Relaxed structures from a DFT study of Si on B's site at the As core of the 30° Shockley partial in BAs (F-43m)

They can include metastable forms and reference structures, such as a clean host or a free molecule. Learned potentials proposed many of the starting structures, and made any amorphous part.

The defect in the dipole's cell (As288B287Si, net moment 1 μB), relaxed in r2SCAN:
576
Lattice="18.0959 -16.6167 0.8433 17.1672 16.6167 -0.6945 0 0 13.5337" pbc="T T T"
As 10.569 7.979 -0.266
B 12.542 8.65 -0.167
B 24.26 8.641 -0.21
B 14.59 3.105 -0.056
As 14.533 5.178 -0.113
As 20.401 5.18 -0.092
B 16.488 5.867 -0.091
B 22.339 5.878 -0.137
As 16.468 7.939 -0.103
As 22.32 7.939 -0.146
B 18.423 8.625 -0.099
As 12.551 10.73 -0.146
As 18.426 10.696 -0.075
B 14.527 11.403 -0.084
B 20.378 11.381 -0.094
As 18.515 2.414 -0.019
B 20.448 3.112 -0.046
As 14.571 13.477 -0.016
As 20.402 13.451 -0.038
B 16.544 14.168 0.009
As 10.896 -0.393 0.146
As 16.672 -0.353 0.088
B 12.799 0.323 0.082
B 18.599 0.342 0.067
B 22.655 -2.404 0.223
B 10.936 -2.474 0.252
As 24.707 -5.844 0.379
B 9.052 -5.29 0.403
As 9.043 -3.263 0.397
As 26.687 -3.013 0.421
As 7.092 -5.932 0.501
B 26.682 -5.125 0.471
B 5.178 -2.485 0.615
B 28.707 -2.372 0.775
As 5.231 -0.393 0.76
B 3.341 0.342 0.828
As 34.763 -0.355 0.973
B 32.85 0.353 1.019
As 3.512 2.43 1.02
B 5.507 3.109 1.099
As 28.852 -0.293 1.156
As 5.583 5.195 1.153
B 29.113 3.185 1.296
As 29.138 5.233 1.323
B 7.561 5.897 1.345
B 25.253 5.914 1.444
B 9.568 8.671 1.394
As 27.18 2.524 1.487
As 11.574 5.176 1.504
As 23.323 5.196 1.541
As 13.522 7.95 1.542
As 25.241 7.961 1.451
As 21.437 2.423 1.646
B 11.666 3.094 1.591
B 23.361 3.13 1.583
As 17.475 5.176 1.611
B 13.539 5.87 1.56
B 19.421 5.866 1.6
As 19.399 7.933 1.589
B 15.487 8.632 1.585
B 21.345 8.622 1.559
As 15.496 10.708 1.609
As 21.343 10.683 1.579
B 17.459 11.394 1.627
B 21.534 0.351 1.729
As 9.757 2.292 1.67
As 15.586 2.41 1.663
B 17.527 3.106 1.66
As 17.496 13.467 1.689
B 19.454 14.16 1.68
B 17.742 -13.473 1.846
As 13.761 -0.365 1.802
As 19.604 -0.348 1.761
As 25.397 -0.292 1.753
B 9.912 0.252 1.85
B 15.688 0.339 1.769
As 15.785 -14.173 1.854
As 17.793 -11.401 1.906
B 19.755 -10.71 1.924
As 19.776 -8.635 1.949
B 15.865 -7.944 1.945
As 15.851 -5.877 1.933
B 17.797 -5.184 1.922
As 11.915 -3.146 1.948
As 17.754 -3.114 1.873
B 13.842 -2.436 1.885
B 19.698 -2.419 1.87
As 8.074 -0.566 1.876
B 13.913 -10.698 1.958
As 13.919 -8.637 1.976
B 21.74 -7.946 1.991
As 21.736 -5.867 1.973
B 11.948 -5.213 1.989
B 23.697 -5.167 2.036
As 23.666 -3.088 1.965
B 25.619 -2.354 2.022
B 10.026 -7.982 2.076
As 10.018 -5.934 2.082
B 8.066 -2.57 2.099
As 25.684 -8.628 2.152
As 27.678 -5.846 2.209
B 6.12 -5.255 2.22
B 27.166 0.572 2.174
As 6.129 -3.204 2.261
B 29.666 -5.188 2.378
B 6.33 0.31 2.449
As 29.705 -3.109 2.452
B 31.709 -2.439 2.528
As 2.373 -0.363 2.503
B 0.457 0.348 2.55
As 31.899 -0.354 2.697
B 30.024 0.35 2.777
As 6.549 2.377 2.772
As 30.078 2.453 2.928
B 28.168 5.923 3.036
B 8.578 3.03 3.141
B 26.207 3.289 3.139
As 8.583 5.145 3.063
As 26.207 5.292 3.133
As 10.556 7.958 3.12
B 10.559 5.859 3.156
B 22.345 5.875 3.246
As 22.324 7.937 3.237
B 12.531 8.641 3.219
B 24.268 8.626 3.174
As 12.544 10.727 3.241
As 12.656 2.395 3.328
As 24.327 2.46 3.279
B 14.597 3.104 3.338
B 20.455 3.109 3.336
As 14.534 5.177 3.274
As 20.406 5.178 3.291
B 16.488 5.868 3.294
As 16.469 7.939 3.28
B 18.424 8.627 3.284
As 18.429 10.698 3.307
B 14.521 11.401 3.304
B 20.383 11.386 3.288
As 20.414 13.458 3.342
B 18.619 0.343 3.446
B 24.362 0.37 3.391
As 18.521 2.414 3.363
As 14.563 13.477 3.375
B 16.537 14.167 3.399
As 18.687 -14.177 3.529
As 16.687 -0.352 3.468
As 22.478 -0.334 3.459
B 12.768 0.321 3.484
B 14.844 -13.464 3.574
B 20.657 -13.476 3.559
As 14.878 -11.396 3.628
As 20.725 -11.403 3.617
B 16.827 -10.706 3.609
As 16.841 -8.636 3.632
B 18.794 -7.945 3.636
As 18.783 -5.874 3.623
B 14.87 -5.191 3.625
B 20.737 -5.183 3.645
As 14.83 -3.123 3.579
As 20.695 -3.111 3.588
B 10.933 -2.476 3.65
B 16.765 -2.424 3.552
B 22.641 -2.403 3.611
As 10.846 -0.413 3.57
B 22.703 -10.721 3.68
As 11.005 -8.65 3.745
As 22.728 -8.635 3.7
B 12.945 -7.951 3.68
As 12.932 -5.891 3.67
B 24.698 -7.933 3.806
As 24.708 -5.842 3.766
B 9.039 -5.253 3.793
As 9.019 -3.197 3.791
As 26.701 -3.027 3.799
As 7.094 -5.936 3.885
B 26.687 -5.132 3.853
B 5.198 -2.474 3.994
B 27.227 0.567 3.998
B 28.735 -2.389 4.137
As 5.307 -0.384 4.118
B 3.387 0.34 4.191
As 34.742 -0.356 4.382
As 28.983 -0.317 4.417
B 32.822 0.351 4.432
As 3.548 2.426 4.383
B 5.552 3.107 4.455
As 5.595 5.188 4.534
B 29.131 3.194 4.645
As 27.212 2.516 4.717
As 29.144 5.237 4.696
B 7.579 5.858 4.702
B 9.565 8.666 4.776
As 9.631 2.351 4.91
As 11.565 5.166 4.884
As 23.321 5.197 4.934
B 13.532 5.865 4.943
B 25.251 5.916 4.857
As 13.519 7.944 4.924
As 25.241 7.962 4.856
B 21.344 8.621 4.941
As 25.524 -0.277 5.013
As 15.594 2.411 5.048
As 21.434 2.423 5.038
B 11.605 3.083 4.956
B 17.532 3.106 5.044
B 23.356 3.132 4.974
As 17.477 5.176 4.994
B 19.422 5.866 4.982
As 19.399 7.933 4.971
B 15.486 8.629 4.967
As 15.497 10.704 4.991
As 21.341 10.682 4.962
B 17.46 11.392 5.009
B 15.699 0.339 5.144
B 21.516 0.351 5.137
As 17.501 13.465 5.069
B 19.459 14.161 5.059
As 15.777 -14.173 5.247
B 17.736 -13.473 5.236
As 13.777 -0.365 5.175
As 19.594 -0.348 5.164
B 9.806 0.293 5.228
As 17.79 -11.401 5.292
B 13.916 -10.695 5.337
B 19.754 -10.708 5.309
As 19.775 -8.633 5.333
B 15.866 -7.943 5.328
As 15.851 -5.877 5.317
B 17.796 -5.184 5.306
As 11.922 -3.153 5.33
As 17.753 -3.114 5.258
As 23.679 -3.075 5.344
B 13.847 -2.437 5.266
B 19.695 -2.42 5.256
As 13.921 -8.636 5.358
B 21.741 -7.944 5.376
As 21.739 -5.863 5.356
B 11.951 -5.218 5.371
B 23.703 -5.158 5.419
B 25.644 -2.341 5.385
As 25.693 -8.655 5.523
B 10.027 -7.985 5.455
As 10.021 -5.939 5.455
B 8.048 -2.565 5.531
As 27.674 -5.848 5.595
B 6.116 -5.257 5.603
As 6.119 -3.207 5.65
B 29.658 -5.185 5.767
As 29.692 -3.1 5.847
As 8.046 -0.561 5.825
B 6.242 0.328 5.848
B 31.688 -2.433 5.919
As 2.398 -0.361 5.869
B 0.484 0.349 5.92
As 31.8 -0.341 6.11
B 29.852 0.384 6.198
As 6.528 2.389 6.157
As 30.027 2.466 6.318
As 8.574 5.141 6.441
B 28.175 5.907 6.418
B 8.566 3.033 6.483
B 26.269 3.118 6.511
As 26.242 5.2 6.509
B 10.553 5.855 6.535
As 10.554 7.953 6.5
B 22.34 5.878 6.63
As 22.321 7.939 6.621
B 12.53 8.637 6.599
B 24.26 8.64 6.557
As 12.546 10.721 6.62
B 24.512 0.383 6.74
As 12.639 2.399 6.688
As 18.519 2.414 6.748
As 24.349 2.443 6.654
B 14.587 3.105 6.712
B 20.45 3.112 6.721
As 14.533 5.178 6.655
As 20.402 5.18 6.675
B 16.488 5.867 6.676
As 16.468 7.939 6.663
B 18.423 8.626 6.668
As 18.427 10.697 6.691
B 14.523 11.399 6.683
B 20.379 11.384 6.672
As 20.404 13.455 6.727
As 22.559 -0.333 6.82
B 12.799 0.327 6.848
B 18.601 0.342 6.834
As 14.568 13.474 6.75
B 16.542 14.167 6.775
As 18.704 -14.177 6.904
B 20.678 -13.478 6.926
B 16.762 -2.425 6.937
As 10.896 -0.389 6.915
As 16.676 -0.354 6.855
B 14.818 -13.47 6.961
As 14.868 -11.399 7.013
As 20.731 -11.404 6.996
B 16.822 -10.707 6.993
As 16.839 -8.636 7.016
B 18.793 -7.944 7.019
As 18.785 -5.871 7.006
B 14.868 -5.193 7.009
B 20.74 -5.179 7.027
As 14.828 -3.125 6.964
As 20.702 -3.105 6.969
B 10.938 -2.474 7.021
B 22.654 -2.402 6.99
B 22.708 -10.724 7.058
As 11.001 -8.656 7.129
As 22.73 -8.638 7.081
B 12.944 -7.957 7.063
As 12.93 -5.896 7.054
As 24.708 -5.848 7.145
B 24.703 -7.946 7.178
B 9.053 -5.296 7.17
B 26.681 -5.127 7.238
As 9.046 -3.271 7.164
As 26.686 -3.014 7.188
As 7.093 -5.934 7.267
B 5.18 -2.474 7.377
B 28.707 -2.373 7.542
As 5.235 -0.373 7.512
B 3.342 0.347 7.591
As 34.76 -0.356 7.738
B 32.848 0.353 7.785
As 3.538 2.431 7.769
B 5.545 3.109 7.841
As 28.851 -0.294 7.923
As 5.591 5.19 7.92
B 29.112 3.185 8.063
As 29.138 5.233 8.091
B 7.575 5.861 8.08
As 9.648 2.359 8.241
B 25.253 5.914 8.211
As 25.241 7.961 8.218
B 9.566 8.665 8.155
As 27.179 2.524 8.254
B 11.612 3.091 8.329
As 11.569 5.171 8.26
As 23.323 5.196 8.309
B 13.534 5.868 8.325
As 13.519 7.946 8.307
B 21.345 8.622 8.325
As 21.343 10.684 8.344
As 15.592 2.411 8.425
As 21.438 2.423 8.414
B 17.531 3.106 8.425
B 23.362 3.13 8.351
As 17.476 5.176 8.377
B 19.421 5.867 8.367
As 19.399 7.934 8.355
B 15.485 8.631 8.351
As 15.495 10.706 8.376
B 17.458 11.393 8.393
B 19.452 14.16 8.444
As 19.605 -0.348 8.529
As 25.397 -0.292 8.52
B 15.691 0.339 8.534
B 21.535 0.352 8.496
As 17.495 13.467 8.454
As 15.783 -14.173 8.619
B 17.739 -13.472 8.607
As 17.755 -3.114 8.64
B 19.698 -2.419 8.637
As 8.078 -0.565 8.597
As 13.765 -0.365 8.564
B 9.892 0.305 8.576
As 17.792 -11.401 8.671
B 13.913 -10.699 8.725
B 19.754 -10.709 8.687
As 13.92 -8.638 8.743
As 19.775 -8.634 8.714
B 15.865 -7.945 8.712
As 15.852 -5.878 8.701
As 21.735 -5.867 8.739
B 17.797 -5.184 8.689
As 11.919 -3.153 8.71
As 23.666 -3.087 8.731
B 13.844 -2.437 8.65
B 10.026 -7.983 8.843
B 21.739 -7.945 8.755
As 10.019 -5.937 8.849
B 11.95 -5.218 8.754
B 23.697 -5.165 8.8
B 25.619 -2.354 8.788
As 25.692 -8.654 8.903
B 8.068 -2.569 8.859
B 27.166 0.572 8.941
As 27.677 -5.85 8.974
B 6.12 -5.254 8.983
As 6.129 -3.202 9.021
B 29.664 -5.191 9.143
As 29.704 -3.111 9.218
B 6.331 0.307 9.203
B 31.708 -2.44 9.294
As 2.369 -0.363 9.262
B 0.454 0.348 9.312
As 31.899 -0.354 9.463
B 30.024 0.35 9.543
As 6.542 2.376 9.525
As 30.078 2.453 9.695
B 8.564 3.038 9.812
As 8.579 5.147 9.814
B 28.169 5.923 9.804
B 26.208 3.288 9.906
As 26.207 5.292 9.9
B 10.557 5.859 9.914
As 10.556 7.957 9.882
B 24.268 8.627 9.94
As 24.327 2.46 10.046
As 14.533 5.177 10.036
B 22.345 5.875 10.013
As 16.468 7.939 10.046
As 22.324 7.937 10.004
B 12.531 8.641 9.984
As 12.544 10.726 10.007
As 12.655 2.397 10.058
As 18.521 2.414 10.13
B 14.596 3.104 10.09
B 20.455 3.11 10.104
As 20.406 5.178 10.058
B 16.488 5.867 10.059
B 18.423 8.626 10.051
As 18.428 10.697 10.073
B 14.521 11.401 10.07
B 20.381 11.384 10.054
As 14.563 13.477 10.141
As 20.41 13.454 10.107
As 16.687 -0.352 10.234
As 22.478 -0.334 10.226
B 12.767 0.323 10.241
B 18.619 0.343 10.213
B 24.362 0.37 10.158
B 16.537 14.167 10.165
As 18.686 -14.177 10.285
B 14.844 -13.464 10.341
B 20.655 -13.475 10.301
As 14.83 -3.123 10.345
B 16.765 -2.424 10.319
As 10.846 -0.413 10.294
As 14.878 -11.396 10.395
As 20.723 -11.402 10.378
B 16.827 -10.706 10.375
B 22.701 -10.717 10.437
As 16.841 -8.636 10.399
B 12.945 -7.951 10.447
B 18.794 -7.945 10.402
As 12.932 -5.891 10.437
As 18.783 -5.873 10.39
B 14.871 -5.191 10.392
B 20.737 -5.182 10.411
As 20.695 -3.111 10.355
B 10.933 -2.477 10.4
B 22.641 -2.404 10.377
As 11.005 -8.65 10.513
As 22.727 -8.633 10.462
As 24.709 -5.843 10.524
B 24.699 -7.936 10.552
B 9.038 -5.251 10.557
B 26.687 -5.132 10.616
As 9.019 -3.194 10.552
As 26.701 -3.027 10.565
As 7.093 -5.934 10.65
B 5.193 -2.484 10.754
B 27.227 0.567 10.765
B 28.735 -2.389 10.903
As 5.294 -0.401 10.864
B 3.38 0.336 10.948
As 34.743 -0.356 11.148
As 3.517 2.425 11.13
As 28.984 -0.317 11.183
B 32.822 0.351 11.198
B 5.502 3.115 11.174
As 5.582 5.196 11.295
B 29.132 3.194 11.413
B 7.562 5.892 11.435
As 9.72 2.296 11.501
As 27.212 2.515 11.484
As 29.145 5.238 11.463
B 9.567 8.672 11.538
As 11.569 5.172 11.641
B 25.251 5.917 11.624
As 25.241 7.964 11.622
B 11.647 3.089 11.702
B 23.356 3.132 11.742
As 23.321 5.198 11.701
B 13.536 5.866 11.708
B 19.421 5.866 11.749
As 13.522 7.946 11.69
As 19.398 7.933 11.738
B 15.488 8.63 11.733
B 21.344 8.621 11.708
As 21.341 10.682 11.729
As 25.524 -0.277 11.78
As 15.589 2.411 11.809
As 21.433 2.423 11.806
B 17.529 3.106 11.809
As 17.476 5.176 11.76
As 15.498 10.705 11.758
B 17.461 11.392 11.776
As 17.501 13.465 11.836
B 19.46 14.159 11.825
As 13.773 -0.364 11.936
As 19.593 -0.348 11.931
B 15.695 0.339 11.909
B 21.515 0.351 11.905
As 15.779 -14.173 12.012
B 17.738 -13.473 11.999
As 17.753 -3.114 12.025
B 13.845 -2.436 12.03
B 19.695 -2.42 12.024
B 9.822 0.264 11.962
As 17.79 -11.401 12.058
B 13.917 -10.695 12.104
B 19.753 -10.709 12.073
As 13.921 -8.635 12.126
As 19.776 -8.633 12.099
B 15.866 -7.943 12.096
B 21.741 -7.943 12.14
As 15.851 -5.877 12.085
As 21.739 -5.863 12.122
B 11.95 -5.214 12.136
B 17.796 -5.184 12.073
As 11.919 -3.148 12.09
As 23.679 -3.076 12.11
B 10.026 -7.982 12.221
As 10.019 -5.936 12.221
B 23.704 -5.16 12.182
B 25.644 -2.342 12.151
As 25.686 -8.631 12.275
B 8.049 -2.558 12.292
As 27.675 -5.844 12.36
B 6.116 -5.256 12.369
As 6.119 -3.205 12.414
B 29.66 -5.182 12.533
As 29.693 -3.098 12.613
As 8.047 -0.55 12.562
As 2.398 -0.363 12.635
B 6.205 0.277 12.602
B 31.69 -2.432 12.686
B 0.485 0.348 12.686
As 31.802 -0.34 12.877
As 6.33 2.328 12.888
B 29.853 0.384 12.965
As 30.028 2.466 13.085
As 8.573 5.32 13.204
B 28.175 5.908 13.185
Si 8.546 2.998 13.291
B 26.269 3.118 13.278
As 26.242 5.201 13.276
B 10.588 5.889 13.303
As 24.349 2.442 13.421
B 24.512 0.383 13.506
As 12.645 2.393 13.455
As 22.559 -0.334 13.587
As 18.7 -14.178 13.671
B 14.821 -13.47 13.728
B 20.673 -13.479 13.693
As 14.825 -3.123 13.73
As 20.702 -3.106 13.736
B 16.76 -2.424 13.704
As 14.869 -11.399 13.78
As 20.727 -11.405 13.763
B 16.823 -10.708 13.76
B 22.702 -10.72 13.824
As 16.84 -8.636 13.783
As 22.728 -8.635 13.848
B 12.943 -7.955 13.83
B 18.794 -7.945 13.786
As 12.928 -5.892 13.821
As 18.785 -5.872 13.773
B 14.867 -5.192 13.776
B 20.741 -5.18 13.794
As 11 -8.654 13.895
B 24.7 -7.941 13.945
